We ran DFT (PBEsol) on RuIrCu₂Al₂ in Fmm2, #42 and found that its density of states within about 0.2 eV of the Fermi level is 0.530 states/eV per atom, its shear modulus (Hill average) is 28.90 GPa, its Young's modulus (Hill average) is 82.61 GPa, its Poisson's ratio (Hill average) is 0.429, its longitudinal speed of sound in a polycrystal is 4.873 km/s and its transverse speed of sound in a polycrystal is 1.715 km/s.